At the GGA-PBEsol level, BP (Fm-3m) shows a second-order elastic constant C<sub>44</sub> of 56.75 GPa.